{"formula": "CH3CHI adsorbed on ethylbenzene-precovered Ru(0001) (1.3 PhEt/nm²)", "case": "1.59 nm² cell, PhEt: ethylbenzene", "xc": "optB88-vdW//rev-vdW-DF2", "remark": "the same calculation in rev-vdW-DF2 missed its lab check on clean surfaces; an adsorbed state may be short-lived", "formation energy (against CH4(g), HI(g) and H2(g)) [eV]": 1.92}
{"formula": "Si-terminated NiSi2(111) with 15.6 Si per nm² preadsorbed plus adsorbed atomic H", "case": "cell cross-section 1.15 nm^2", "xc": "optB88-vdW//rev-vdW-DF2", "remark": "the same calculation in rev-vdW-DF2 missed its lab check on clean surfaces", "formation energy (against H2(g)) [eV]": -0.17, "change in adsorption energy from the clean surface (positive if weaker) [eV]": 0.14}
{"formula": "CHCHCHCHCH adsorbed on Pt(111)", "xc": "optB88-vdW//rev-vdW-DF2", "remark": "the same calculation in rev-vdW-DF2 missed its lab check", "formation energy (against CH4(g) and H2(g)) [eV]": 4.47}
{"formula": "HfBr2 on Si-terminated HfSi(210) (b < c < a setting)", "xc": "rev-vdW-DF2", "remark": "this method missed its lab check", "formation energy (against Hf(s), HBr(g) and H2(g)) [eV]": -4.19}
{"formula": "cyclo[CH2CHCHCHCHCH] adsorbed on Rh(100)", "xc": "optB88-vdW//rev-vdW-DF2", "remark": "the same calculation in rev-vdW-DF2 missed its lab check", "formation energy (against CH4(g) and H2(g)) [eV]": 3.81}
{"formula": "missing N atom near the interface of a Si3N4 film on Si(111)", "case": "1.2 Å into the amorphous Si3N4 from interface 1, site bonded to 3 Si, EF at the VBM of Si, vs. N2 molecules", "xc": "HISS", "remark": "one site in one model; not checked against measurements", "formation energy (charge 0) [eV]": 4.55, "formation energy (charge -1) [eV]": 4.81}
{"formula": "CH3N(CH2)CH2CH2N(CH3)CH3 adsorbed on Al/Co-terminated CoAl(110) precovered with 2.2 I per nm²", "case": "0.91 nm² cell", "xc": "rev-vdW-DF2", "remark": "this method missed its lab check on clean surfaces", "formation energy (against CH4(g), NH3(g) and H2(g)) [eV]": 4.64, "change in adsorption energy from the clean surface (positive if weaker) [eV]": -0.06}
{"formula": "V_O near the orthorhombic Hf0.5Zr0.5O2(100)/amorphous Al2O3 interface", "case": "1.0 Å into the amorphous Al2O3 from interface 2, at a site bonded to 2 Al + 1 Zr, Fermi level at the VBM of orthorhombic Hf0.5Zr0.5O2, against O2 molecules", "xc": "HISS", "remark": "one site in one model; not checked against measurements", "formation energy (charge +1) [eV]": 2.32, "formation energy (charge 0) [eV]": 6.82}
{"formula": "SiH3SiHSiH3 adsorbed on Ni-terminated δ-Ni2Si(100) (axes b < a < c) precovered with 2.9 PF3 per nm²", "case": "1.05 nm² cell", "xc": "r2SCAN+rVV10//rev-vdW-DF2", "remark": "the same calculation in rev-vdW-DF2 missed its lab check on clean surfaces; the layer rearranges into a higher form than its reference, and a lower one may exist; an adsorbate has partly split", "formation energy (against SiH4(g) and H2(g)) [eV]": -3.39}
{"formula": "Si vacancy near the interface of Al2O3 on the (0001) face of 4H-SiC", "case": "5.9 Å into the 4H-SiC from interface 1, the Si face, (0001), of 4H-SiC against Al2O3, at a site bonded to 4 C, Fermi level at the VBM of 4H-SiC, against Si", "xc": "HSE", "remark": "one site in one model; the defect moves or rebonds away from this site; not checked against measurements", "formation energy (charge +2) [eV]": 4.05, "formation energy (charge +1) [eV]": 5.42, "formation energy (charge 0) [eV]": 7.45}
{"formula": "amorphous SnO2 containing an H_i defect", "case": "site mean, EF set to the CBM, μ = ½E(H2)", "xc": "DD-PBE0", "remark": "a learned potential made the glass; not checked against measurements", "formation energy (charge +1) [eV]": -1.16, "formation energy (charge -1, counting only the hydride at -1) [eV]": 1.25}
{"formula": "Al(CH3CH(CH2)CH3)Cp adsorbed on Al/Cu-terminated η2-CuAl(001) (axes b < c < a)", "xc": "RPBE//rev-vdW-DF2", "remark": "the same calculation in rev-vdW-DF2 missed its lab check", "formation energy (against Al(s), CH4(g) and H2(g)) [eV]": 9.82}
{"formula": "IrCl on Al/Ir-terminated IrAl(110) with 4.9 preadsorbed I atoms/nm²", "case": "cell cross-section 1.02 nm^2", "xc": "optB88-vdW//rev-vdW-DF2", "remark": "the same calculation in rev-vdW-DF2 missed its lab check on clean surfaces", "formation energy (against Ir(s), HCl(g) and H2(g)) [eV]": -0.11, "change in adsorption energy from the clean surface (positive if weaker) [eV]": -0.07}
{"formula": "SiH2Cl adsorbed on Nb-precovered (16.9 nm⁻²) Si-terminated NbSi2(10-12)", "case": "cell cross-section 1.53 nm^2", "xc": "r2SCAN+rVV10//rev-vdW-DF2", "remark": "the same calculation in rev-vdW-DF2 missed its lab check on clean surfaces; the surface itself rearranges; the layer rearranges into a lower form than its reference; an adsorbed state may be short-lived; the layer is metastable", "formation energy (against SiH4(g), HCl(g) and H2(g)) [eV]": -3.19, "change in adsorption energy from the clean surface (positive if weaker) [eV]": -1.34}
{"formula": "Ni(CH3CH(CH3)NC(CH3)NC(CH3)CH3)(iPr-amd) adsorbed on Al-terminated NiAl(100)", "case": "iPr-amd: N,N'-diisopropylacetamidinate", "xc": "optB88-vdW//rev-vdW-DF2", "remark": "the same calculation in rev-vdW-DF2 missed its lab check", "formation energy (against Ni(s), CH4(g), NH3(g) and H2(g)) [eV]": 9.14}
{"formula": "Si monovacancy near the interface between SiO2 and Si(111)", "case": "site coordinated to 4 Si in the Si layer, 8.0 Å from interface 1, Fermi level at the top of the Si valence band, with respect to elemental Si", "xc": "HSE", "remark": "one site in one model; not checked against measurements", "formation energy (charge +2) [eV]": 4.20, "formation energy (charge +1) [eV]": 4.04, "formation energy (charge 0) [eV]": 4.03, "formation energy (charge -2) [eV]": 5.73}
{"formula": "interstitial hydrogen in amorphous indium aluminum oxide (In:Al = 2:1)", "case": "site mean, EF set to the CBM, μ = ½E(H2)", "xc": "HISS", "remark": "a learned potential made the glass; not checked against measurements", "formation energy (charge +1) [eV]": -0.30, "formation energy (charge -1, counting only the hydride at -1) [eV]": 0.58}
{"formula": "cyclo[C(CH3)(Si)CHCHCHCH] on the Si-terminated ZrSi2 (021) facet (axis convention c < a < b)", "xc": "rev-vdW-DF2", "remark": "this method missed its lab check", "formation energy (against CH4(g), SiH4(g) and H2(g)) [eV]": 5.25}
{"formula": "Co/Si-terminated CoSi2(110) with adsorbed CH2N(CH2)CH2CH2N", "xc": "r2SCAN+rVV10//rev-vdW-DF2", "remark": "the same calculation in rev-vdW-DF2 missed its lab check", "formation energy (against CH4(g), NH3(g) and H2(g)) [eV]": 3.62}
{"formula": "Na_i near the a-Al2O3/a-InGa3Zn2O8 interface", "case": "1.5 Å into the amorphous InGa3Zn2O8 from interface 2, bonded to 5 O + 1 Zn at charge +1, Fermi level at the VBM of amorphous InGa3Zn2O8, against bcc Na", "xc": "HSE", "remark": "one site in one model; includes a wider rearrangement of the stack; the defect moves or rebonds away from this site; a hybrid's energy for a metal is a doubtful reference; not checked against measurements", "formation energy (charge +1) [eV]": -4.08}
{"formula": "Ga_Si defect near the interface of Si3N4 with the polar faces of Al0.25Ga0.75N", "case": "1.9 Å into the amorphous Si3N4 from interface 1, the metal face, (0001), of Al0.25Ga0.75N against Si3N4, at a site bonded to 4 N, Fermi level at the VBM of Al0.25Ga0.75N, against α-Ga and Si", "xc": "r²SCAN", "remark": "one site in one model; the defect moves or rebonds away from this site; not checked against measurements", "formation energy (charge 0) [eV]": 3.49, "formation energy (charge -1) [eV]": 4.23}
{"formula": "oxygen interstitial defect in amorphous In-Ga-Zn oxide of metal composition In:Ga:Zn = 10:1:1", "case": "site hosting a peroxo group at defect charge 0, each O bound to two In (2.17, 2.21 Å for one and 2.16, 2.24 Å for the other), Fermi level at the bottom of the conduction band, with respect to 1/2 O2", "xc": "HSE06 (relaxed in HSE06)", "remark": "a learned potential made the glass; not checked against measurements, and a related check on crystals missed; one site in one model; includes a lasting rearrangement of the glass", "formation energy (charge 0) [eV]": 0.48}
{"formula": "N vacancy near the interface of pseudomorphic Al0.5Ga0.5N on GaN(0001)", "case": "6.0 Å into the Al0.5Ga0.5N from interface 1, the Ga face, (0001), of GaN against Al0.5Ga0.5N, at a site bonded to 2 Al + 2 Ga, Fermi level at the VBM of GaN, against N2 molecules", "xc": "r²SCAN", "remark": "one site in one model; not checked against measurements", "formation energy (charge +3) [eV]": 2.23, "formation energy (charge +2) [eV]": 2.43, "formation energy (charge +1) [eV]": 2.50, "formation energy (charge 0) [eV]": 5.21, "formation energy (charge -1) [eV]": 8.32}
{"formula": "CH2 adsorbed on Ir(211) precovered with 8.2 CH3 per nm²", "case": "1.09 nm² cell", "xc": "RPBE//rev-vdW-DF2", "remark": "the same calculation in rev-vdW-DF2 missed its lab check on clean surfaces; the layer rearranges into a higher form than its reference, and a lower one may exist", "formation energy (against CH4(g) and H2(g)) [eV]": 2.18, "change in adsorption energy from the clean surface (positive if weaker) [eV]": 1.74}